Calculated properties

| compound | system | functional | remark | core-level C 1s binding-energy shift (relative to C bonded to H, C and N in gaseous IMe) [eV] |
|---|---|---|---|---|
| hydroxylated m-HfO2(-111) with terminal and bridging OH coverages of 2.3 and 2.3 nm⁻² | C atom (bonded to H, C and N; one of 2 alike) of intact adsorbed 1,3-dimethylimidazol-2-ylidene, surface coverage 0.76 nm⁻² | HSE06 ΔSCF on r2SCAN+rVV10 geometries | not checked against measurements | 0.42 |